Simulation summary

r²SCAN run on O vacancy with added S near the amorphous Al₂O₃/amorphous InGaZnO₄ interface, at a depth of 0.7 Å in amorphous InGaZnO₄ from interface 2 (remark: one site in one model; one charge is only metastable; the glass itself may hold the carrier; the passivant doesn't stay bonded at the defect; includes a wider rearrangement of the stack; an unsure charge correction; its depth differs with its charge; the same calculation in HSE06 missed its lab check) finished: thermodynamic charge-state transition energy (+6/+5) measured from the valence band top of amorphous InGaZnO₄ = 2.39 eV
HISS run on O vacancy in the vicinity of the a-InGaZnO₄/a-SiO₂ interface (model no. 2), at a depth of 0.4 Å in amorphous SiO₂ from interface 1 (remark: one site in one model; one charge is only metastable; the same calculation in HSE06 missed its lab check) finished: thermodynamic charge-state transition energy (-1/-2) measured from the valence band top of amorphous InGaZnO₄ = 4.01 eV
TASK run on C on O's site with added F near the interface of amorphous HfO2 on amorphous InGaZnO4, 0.9 Å into the amorphous InGaZnO4 from interface 1 (remark: one site in one model; one charge is only metastable; the glass itself may hold the carrier; includes a wider rearrangement of the stack; an unsure charge correction; the same calculation in HSE06 missed its lab check) finished: thermodynamic charge-state transition energy (+3/+2) measured from the valence band top of amorphous InGaZnO₄ = 3.24 eV, thermodynamic charge-state transition energy (+3/+1) measured from the valence band top of amorphous InGaZnO₄ = 2.97 eV